Relaxed structures from a DFT study of Be on Ga's site at the As core of the Frank partial of vacancy type in GaAs (F-43m)

They can include metastable forms and reference structures, such as a clean host or a free molecule. Learned potentials proposed many of the starting structures, and made any amorphous part.

The defect in the dipole's cell (As308BeGa307, charge -1), relaxed in r2SCAN:
616
Lattice="21.3215 -21.2769 -1.8854 20.0624 21.2769 1.9412 0 0 16.0337" pbc="T T T"
Ga 26.317 -11.046 0.029
As 26.308 -8.583 0.037
Ga 28.553 -7.603 0.016
As 33.08 -7.426 0.042
Ga 7.86 -6.651 0.044
As 28.517 -5.193 0.029
Ga 24.017 -4.539 0.043
As 7.903 -4.186 0.033
Ga 30.561 -3.868 0.04
Ga 10.269 -3.651 -0.04
Ga 3.353 -2.959 0.031
As 24.103 -2.104 0.039
Ga 29.543 -1.688 0.039
Ga 26.366 -1.217 0.024
As 3.496 -0.474 0.044
As 19.115 -18.332 0.093
Ga 21.506 -17.572 0.095
As 21.599 -15.109 0.075
Ga 23.963 -14.337 0.061
Ga 16.955 -14.093 0.079
As 23.99 -11.871 0.053
As 17.011 -11.628 0.071
Ga 19.359 -10.941 0.066
Ga 12.434 -10.402 0.078
As 19.388 -8.49 0.062
As 12.45 -7.949 0.088
Ga 21.713 -7.749 0.054
Ga 14.818 -7.388 0.059
Ga 35.282 -6.241 0.057
As 21.714 -5.302 0.053
As 14.85 -4.955 0.058
Ga 17.195 -4.321 0.064
As 35.285 -3.715 0.055
Ga 37.643 -2.837 0.058
As 17.246 -1.902 0.081
Ga 19.561 -1.159 0.064
Ga 12.645 -0.7 0.074
As 37.715 -0.341 0.051
As 12.673 1.633 0.872
Ga 9.542 7.609 1.74
As 7.421 6.173 1.93
As 14.09 7.696 1.906
As 9.552 10.069 1.889
Ga 11.704 11.359 1.915
Ga 27.502 -14.306 2.024
As 27.501 -11.796 2.042
Ga 29.707 -10.606 2.026
As 29.773 -8.139 2.044
Ga 25.167 -7.766 2.044
Ga 31.903 -6.763 2.049
As 25.158 -5.312 2.045
Ga 27.416 -4.376 2.033
As 31.894 -4.251 2.048
As 4.495 -3.847 2.035
Ga 6.881 -3.194 2.047
As 27.727 -1.944 2.035
Ga 22.995 -1.242 2.048
As 7.147 -0.697 2.047
As 34.07 -0.289 2.044
Ga 4.809 0.315 2.023
Ga 31.876 1.003 2.032
As 22.983 1.186 2.043
Ga 25.291 1.96 2.033
As 4.998 2.815 2.005
As 32.159 3.486 2.023
Ga 7.423 3.593 2.015
Ga 34.545 4.041 2.026
As 25.293 4.366 2.022
As 18.497 4.543 2.019
Ga 27.64 4.93 2.021
Ga 13.956 5.29 2.044
Ga 20.793 5.31 2.016
As 34.658 6.527 2.014
As 27.725 7.363 2.006
As 20.84 7.748 1.992
Ga 30.104 7.866 2.009
Ga 23.153 8.479 1.998
Ga 16.332 8.592 1.964
As 30.127 10.322 2
As 23.185 10.923 1.983
As 16.314 11.041 1.951
Ga 25.523 11.599 1.99
Ga 18.613 11.873 1.967
As 25.558 14.045 1.979
As 18.64 14.332 1.957
Ga 20.977 15.108 1.968
As 21.045 17.569 1.96
As 22.695 -18.4 2.102
Ga 17.946 -17.48 2.096
As 25.145 -15.145 2.067
As 18.074 -15.002 2.083
Ga 20.438 -14.27 2.08
As 20.493 -11.805 2.07
As 13.554 -11.331 2.072
Ga 22.834 -11.042 2.059
Ga 15.907 -10.71 2.075
As 22.853 -8.582 2.056
As 15.929 -8.26 2.074
As 8.96 -7.571 2.056
Ga 18.277 -7.615 2.068
Ga 11.309 -6.968 2.063
As 18.298 -5.177 2.07
As 11.323 -4.485 2.067
Ga 20.614 -4.446 2.059
Ga 13.73 -4.119 2.063
Ga 34.06 -2.918 2.052
As 20.687 -2.009 2.059
As 13.704 -1.718 2.07
Ga 16.08 -1.049 2.058
Ga 38.955 0.466 2.054
As 16.234 1.347 2.057
Ga 18.511 2.117 2.05
As 11.528 4.748 2.378
As 12.709 1.548 3.376
As 10.836 6.912 3.658
Ga 12.896 8.285 3.895
As 12.9 10.726 3.929
As 15.154 14.264 3.948
Ga 26.302 -11.047 4.048
As 12.453 -7.934 4.045
Ga 28.527 -7.571 4.039
As 28.503 -5.172 4.046
Ga 3.352 -2.958 4.031
Ga 29.541 -1.686 4.024
Ga 19.553 -1.152 4.049
Ga 26.366 -1.222 4.048
As 3.499 -0.474 4.003
Ga 1.164 0.404 3.998
As 30.536 0.511 4.041
Ga 35.363 0.529 4.04
As 26.394 1.159 4.047
Ga 21.848 2.028 4.044
Ga 15.036 2.158 3.995
As 35.624 3.06 4.034
Ga 3.771 3.655 3.991
As 28.733 4.124 4.045
As 15.129 4.549 4.038
As 21.894 4.461 4.028
Ga 31.122 4.486 4.04
Ga 24.205 5.196 4.04
Ga 17.404 5.36 4.033
As 31.215 6.943 4.019
Ga 33.58 7.486 4.022
As 24.269 7.626 4.002
As 17.439 7.793 3.987
Ga 26.609 8.276 3.989
Ga 19.732 8.59 4.001
As 26.642 10.709 3.988
As 19.749 11.039 3.978
Ga 29.017 11.248 4.001
Ga 15.136 11.783 3.952
Ga 22.072 11.796 3.985
As 22.117 14.252 3.975
Ga 24.468 14.96 3.985
Ga 17.469 15.139 3.959
As 17.506 17.61 3.951
Ga 19.873 18.407 3.959
As 19.972 20.885 3.95
As 19.117 -18.333 4.103
Ga 21.508 -17.575 4.107
As 21.598 -15.112 4.087
Ga 23.961 -14.341 4.077
Ga 16.955 -14.099 4.085
As 23.98 -11.874 4.067
As 17.012 -11.633 4.077
Ga 19.36 -10.943 4.076
Ga 12.441 -10.389 4.061
As 26.298 -8.582 4.051
As 19.389 -8.491 4.072
Ga 21.715 -7.751 4.063
As 33.084 -7.45 4.05
Ga 14.817 -7.363 4.083
Ga 7.86 -6.644 4.064
Ga 35.282 -6.251 4.062
As 21.716 -5.304 4.062
As 14.839 -4.925 4.091
Ga 24.019 -4.542 4.052
Ga 17.188 -4.306 4.069
As 7.902 -4.175 4.07
Ga 30.559 -3.866 4.05
As 35.285 -3.721 4.054
Ga 37.641 -2.839 4.066
As 24.102 -2.106 4.055
As 17.235 -1.883 4.052
Ga 12.692 -0.764 4.109
As 37.713 -0.341 4.056
Ga 8.246 0.119 4.145
As 19.545 1.277 4.082
As 8.563 2.62 4.051
Ga 10.267 -3.641 4.172
Ga 11.018 3.233 4.206
As 10.347 -1.22 4.806
Ga 28.61 1.834 4.801
Ga 9.584 7.34 5.784
As 9.611 9.896 5.848
As 7.369 6.15 5.912
As 13.992 7.546 5.939
Ga 11.698 11.325 5.931
As 27.509 -11.805 6.047
Ga 29.736 -10.659 5.977
As 29.785 -8.177 6.016
Ga 31.903 -6.773 6.049
As 4.47 -3.848 6.043
Ga 4.668 0.343 6.031
Ga 31.936 0.883 6.042
As 22.933 1.177 6.047
Ga 25.214 1.921 6.039
As 4.959 2.823 6.003
As 32.157 3.422 6.032
Ga 7.382 3.606 6.024
Ga 34.531 4.031 6.037
As 25.328 4.35 6.029
Ga 27.661 5.065 6.026
Ga 20.791 5.298 6.038
As 34.658 6.519 6.028
As 27.711 7.462 6.013
As 20.856 7.74 6.001
Ga 30.108 7.886 6.017
Ga 16.25 8.524 5.982
Ga 23.166 8.483 6.006
As 30.136 10.338 6.009
As 23.189 10.925 5.992
As 16.285 10.99 5.965
Ga 25.532 11.584 5.999
Ga 18.592 11.848 5.978
As 25.563 14.037 5.992
As 18.629 14.313 5.966
Ga 20.969 15.099 5.975
As 21.042 17.563 5.965
As 22.701 -18.399 6.118
Ga 17.946 -17.479 6.105
As 25.155 -15.145 6.083
As 18.074 -15 6.093
Ga 20.439 -14.27 6.091
Ga 27.519 -14.314 6.062
As 20.493 -11.805 6.081
As 13.544 -11.309 6.078
Ga 22.833 -11.041 6.074
Ga 15.906 -10.721 6.08
As 22.853 -8.581 6.068
As 15.93 -8.275 6.075
Ga 25.166 -7.765 6.059
As 8.978 -7.576 6.064
Ga 18.273 -7.612 6.074
Ga 11.361 -7.087 6.076
As 25.158 -5.311 6.058
As 18.289 -5.174 6.074
As 11.411 -4.659 6.08
Ga 20.605 -4.448 6.064
Ga 27.414 -4.369 6.054
As 31.895 -4.255 6.053
Ga 13.741 -3.991 6.091
Ga 6.836 -3.164 6.065
Ga 34.075 -2.938 6.059
As 20.653 -2.013 6.064
As 27.743 -1.939 6.05
As 13.847 -1.542 6.122
Ga 22.966 -1.25 6.054
Ga 16.197 -1.006 6.075
As 6.925 -0.634 6.082
As 34.13 -0.322 6.052
Ga 38.963 0.463 6.062
As 16.033 1.395 6.113
Ga 18.372 2.128 6.07
As 18.487 4.551 6.061
Ga 13.898 5.099 6.065
As 12.111 3.446 6.352
As 10.382 -1.18 7.335
Ga 28.609 1.835 7.275
As 10.72 6.867 7.847
Ga 12.842 8.209 7.95
As 12.882 10.675 7.942
Ga 28.554 -7.609 8.038
As 28.518 -5.198 8.045
As 7.917 -4.17 8.047
Ga 10.278 -3.608 7.98
Ga 3.354 -2.952 8.048
Ga 26.36 -1.216 8.041
Ga 8.332 0.219 7.961
Ga 1.165 0.406 8.037
As 30.533 0.511 8.04
As 26.393 1.164 8.033
As 19.552 1.274 8.047
As 8.598 2.818 8.043
As 35.625 3.057 8.041
Ga 3.782 3.656 8.011
As 28.732 4.13 8.013
As 21.899 4.46 8.045
Ga 31.123 4.487 8.019
Ga 24.207 5.196 8.018
As 31.215 6.944 8.019
Ga 33.576 7.501 8.025
As 24.269 7.625 8.015
As 17.443 7.789 7.986
Ga 26.609 8.274 8.035
Ga 19.735 8.587 7.994
As 26.641 10.707 8.014
As 19.749 11.037 7.983
Ga 29.013 11.247 8.012
Ga 15.116 11.764 7.963
Ga 22.072 11.795 7.992
As 15.147 14.254 7.956
As 22.112 14.251 7.982
Ga 24.461 14.959 7.989
Ga 17.465 15.135 7.967
As 17.507 17.609 7.958
Ga 19.879 18.409 7.967
As 19.996 20.888 7.959
As 19.117 -18.331 8.111
Ga 21.508 -17.571 8.117
As 21.604 -15.108 8.097
Ga 23.97 -14.337 8.092
Ga 16.956 -14.093 8.095
As 23.991 -11.872 8.076
As 17.011 -11.627 8.087
Ga 26.319 -11.049 8.064
Ga 19.359 -10.94 8.083
Ga 12.435 -10.398 8.094
As 26.308 -8.586 8.059
As 19.387 -8.488 8.078
As 12.451 -7.943 8.104
Ga 21.712 -7.747 8.072
Ga 14.818 -7.377 8.072
As 33.08 -7.448 8.058
Ga 7.867 -6.639 8.06
Ga 35.279 -6.252 8.073
As 21.711 -5.301 8.069
As 14.846 -4.943 8.069
Ga 24.014 -4.539 8.06
Ga 17.19 -4.303 8.08
Ga 30.559 -3.867 8.055
As 35.284 -3.722 8.07
Ga 37.641 -2.841 8.075
As 24.098 -2.103 8.055
As 17.232 -1.882 8.102
Ga 29.541 -1.688 8.054
Ga 19.551 -1.155 8.082
Ga 12.701 -0.575 8.103
As 3.5 -0.468 8.06
As 37.714 -0.343 8.068
Ga 35.364 0.527 8.063
Ga 21.852 2.027 8.053
As 15.096 4.543 8.128
Ga 17.374 5.357 8.081
Ga 14.939 2.142 8.227
Ga 10.76 4.355 8.171
As 12.591 1.74 8.911
Ga 9.516 7.566 9.832
As 9.551 10.031 9.91
Ga 11.705 11.331 9.948
Ga 27.415 -4.375 10.046
As 4.506 -3.835 10.049
Ga 6.893 -3.167 10.049
As 27.726 -1.943 10.048
As 7.175 -0.657 10.036
Ga 4.818 0.321 10.039
Ga 31.877 1.003 10.048
Ga 25.289 1.96 10.049
As 4.985 2.82 10.031
As 32.159 3.486 10.039
Ga 7.4 3.605 10.039
Ga 34.546 4.041 10.042
As 25.293 4.367 10.04
Ga 27.64 4.931 10.037
As 7.39 6.179 9.968
As 34.66 6.527 10.03
As 27.726 7.364 10.023
As 14.091 7.663 9.957
As 20.843 7.749 10.011
Ga 30.105 7.866 10.026
Ga 23.155 8.482 10.014
Ga 16.333 8.587 9.99
As 30.129 10.322 10.017
As 23.189 10.927 10
As 16.31 11.034 9.972
Ga 25.527 11.606 10.006
Ga 18.611 11.871 9.985
As 25.565 14.054 9.995
As 18.64 14.329 9.975
Ga 20.977 15.109 9.985
As 21.047 17.57 9.977
As 22.699 -18.399 10.125
Ga 17.946 -17.48 10.113
As 25.159 -15.147 10.1
As 18.074 -15.001 10.1
Ga 20.439 -14.27 10.099
Ga 27.523 -14.31 10.091
As 20.493 -11.805 10.087
As 27.511 -11.8 10.075
As 13.554 -11.331 10.087
Ga 22.834 -11.041 10.08
Ga 15.907 -10.708 10.09
Ga 29.73 -10.628 10.07
As 22.853 -8.581 10.073
As 15.928 -8.257 10.087
As 29.78 -8.155 10.057
Ga 25.166 -7.766 10.063
As 8.962 -7.57 10.069
Ga 18.276 -7.61 10.082
Ga 11.311 -6.961 10.078
Ga 31.902 -6.766 10.061
As 25.157 -5.312 10.061
As 18.295 -5.172 10.082
As 11.327 -4.478 10.079
Ga 20.611 -4.443 10.075
As 31.894 -4.253 10.058
Ga 13.734 -4.104 10.079
Ga 34.06 -2.919 10.066
As 20.682 -2.006 10.075
As 13.703 -1.709 10.083
Ga 22.99 -1.24 10.064
Ga 16.073 -1.038 10.101
As 34.07 -0.29 10.059
Ga 38.956 0.466 10.07
As 22.98 1.187 10.058
As 16.239 1.355 10.115
Ga 18.51 2.116 10.074
As 18.497 4.543 10.082
Ga 20.792 5.311 10.052
Ga 14 5.265 10.187
As 11.577 4.726 10.553
As 12.756 1.512 11.439
As 10.876 6.879 11.711
Ga 28.531 -7.572 12.049
Ga 3.353 -2.958 12.045
Ga 29.542 -1.687 12.037
As 3.5 -0.474 12.015
Ga 1.167 0.406 12.013
Ga 15.038 2.204 12.048
Ga 3.779 3.653 12.025
As 31.215 6.943 12.035
Ga 33.58 7.487 12.037
As 24.269 7.627 12.019
As 17.434 7.788 12.012
Ga 12.947 8.261 11.987
Ga 26.609 8.277 12.005
Ga 19.724 8.586 12.014
As 12.906 10.708 11.957
As 26.643 10.711 12.004
As 19.75 11.038 11.994
Ga 29.018 11.249 12.016
Ga 15.133 11.78 11.978
Ga 22.072 11.798 12.001
As 15.154 14.262 11.964
As 22.122 14.257 11.991
Ga 24.473 14.969 12.001
Ga 17.469 15.138 11.976
As 17.506 17.609 11.967
Ga 19.873 18.407 11.976
As 19.972 20.885 11.967
As 19.117 -18.332 12.121
Ga 21.508 -17.576 12.126
As 21.599 -15.112 12.105
Ga 23.962 -14.341 12.098
Ga 16.953 -14.098 12.101
As 23.983 -11.874 12.086
As 17.01 -11.632 12.092
Ga 26.305 -11.047 12.073
Ga 19.358 -10.942 12.091
Ga 12.44 -10.391 12.075
As 26.3 -8.581 12.069
As 19.388 -8.49 12.085
As 12.453 -7.938 12.057
Ga 21.714 -7.749 12.079
Ga 14.817 -7.367 12.099
As 33.084 -7.439 12.061
Ga 7.858 -6.647 12.073
Ga 35.282 -6.244 12.076
As 21.715 -5.303 12.077
As 28.504 -5.173 12.057
As 14.841 -4.931 12.103
Ga 24.019 -4.54 12.067
Ga 17.19 -4.312 12.089
As 7.9 -4.179 12.072
Ga 30.559 -3.866 12.061
As 35.285 -3.717 12.068
Ga 37.642 -2.836 12.081
As 24.102 -2.105 12.069
As 17.239 -1.892 12.078
Ga 19.554 -1.152 12.071
Ga 26.367 -1.222 12.063
Ga 12.701 -0.782 12.142
As 37.714 -0.339 12.072
As 30.536 0.51 12.057
Ga 35.363 0.529 12.055
As 26.395 1.159 12.062
As 19.552 1.277 12.102
Ga 21.852 2.028 12.064
As 8.589 2.592 12.058
As 35.623 3.06 12.051
As 28.734 4.124 12.06
As 21.9 4.461 12.056
Ga 31.123 4.486 12.056
Ga 24.208 5.197 12.06
Ga 17.332 5.347 12.078
Ga 10.266 -3.651 12.185
Ga 8.244 0.106 12.163
Ga 11.066 3.087 12.336
As 15.044 4.585 12.251
As 10.346 -1.236 12.825
Ga 28.611 1.834 12.817
Ga 9.704 7.262 13.908
As 9.646 9.87 13.879
Ga 11.693 11.339 13.948
Ga 29.752 -10.649 13.975
As 29.785 -8.167 14.03
Ga 4.661 0.334 14.047
As 4.99 2.811 14.026
As 32.156 3.422 14.048
Ga 7.439 3.576 14.031
As 25.334 4.348 14.046
Ga 27.665 5.065 14.042
As 7.431 6.12 13.956
As 34.656 6.519 14.044
As 14.045 7.46 13.989
As 27.711 7.462 14.03
As 20.851 7.74 14.016
Ga 30.107 7.886 14.033
Ga 16.224 8.531 13.999
Ga 23.161 8.482 14.021
As 30.136 10.338 14.024
As 23.187 10.923 14.008
As 16.293 10.998 13.984
Ga 25.53 11.582 14.014
Ga 18.593 11.852 13.992
As 25.561 14.035 14.007
As 18.632 14.317 13.983
Ga 20.97 15.102 13.99
As 21.044 17.565 13.98
As 22.707 -18.4 14.133
Ga 17.943 -17.479 14.121
As 25.164 -15.149 14.097
As 18.071 -14.999 14.108
Ga 20.434 -14.269 14.105
Ga 27.536 -14.33 14.071
As 20.49 -11.804 14.096
As 27.524 -11.812 14.06
As 13.543 -11.31 14.095
Ga 22.83 -11.039 14.088
Ga 15.905 -10.723 14.097
As 22.852 -8.579 14.083
As 15.93 -8.279 14.092
Ga 25.165 -7.761 14.072
As 8.973 -7.579 14.078
Ga 18.275 -7.619 14.091
Ga 11.359 -7.102 14.09
Ga 31.901 -6.765 14.061
As 25.159 -5.308 14.073
As 18.293 -5.183 14.09
As 11.41 -4.677 14.091
Ga 20.608 -4.451 14.082
Ga 27.416 -4.369 14.067
As 31.893 -4.248 14.067
Ga 13.744 -4.02 14.11
As 4.459 -3.863 14.058
Ga 6.824 -3.199 14.07
Ga 34.075 -2.935 14.075
As 20.659 -2.017 14.081
As 27.746 -1.94 14.064
As 13.853 -1.576 14.142
Ga 22.972 -1.252 14.071
Ga 16.202 -1.02 14.103
As 6.9 -0.685 14.073
As 34.13 -0.321 14.068
Ga 38.965 0.464 14.078
Ga 31.936 0.883 14.058
As 22.938 1.175 14.066
As 16.051 1.379 14.127
Ga 25.218 1.92 14.056
Ga 18.382 2.133 14.091
Ga 34.53 4.032 14.053
As 18.476 4.555 14.084
Be 13.913 5.191 14.107
Ga 20.78 5.299 14.058
As 11.751 4.399 14.22
As 10.334 -1.228 15.349
Ga 28.611 1.836 15.291
As 10.908 6.869 15.944
Ga 12.859 8.313 15.913
Ga 8.246 0.117 15.986
Ga 3.793 3.651 16.021
As 28.734 4.131 16.03
Ga 31.124 4.487 16.037
As 14.986 4.606 15.988
Ga 24.212 5.195 16.032
As 31.214 6.944 16.036
Ga 33.575 7.501 16.042
As 24.266 7.624 16.03
As 17.437 7.788 15.996
Ga 19.726 8.582 16.011
As 26.638 10.705 16.03
As 12.917 10.751 15.953
As 19.746 11.033 15.999
Ga 29.01 11.244 16.028
Ga 15.137 11.807 15.974
Ga 22.067 11.789 16.008
As 22.106 14.244 15.998
As 15.159 14.285 15.972
Ga 24.453 14.948 16.005
Ga 17.475 15.151 15.982
As 17.513 17.62 15.975
Ga 19.883 18.415 15.983
As 19.999 20.891 15.974
Ga 1.165 0.406 16.054
As 30.534 0.511 16.057
Ga 35.364 0.527 16.08
As 26.396 1.163 16.051
As 19.56 1.27 16.064
Ga 21.857 2.025 16.071
As 8.572 2.625 16.066
As 35.623 3.057 16.058
As 21.907 4.458 16.054
Ga 17.297 5.351 16.077
Ga 26.606 8.272 16.051
Ga 15 2.231 16.198
Ga 10.985 3.402 16.248
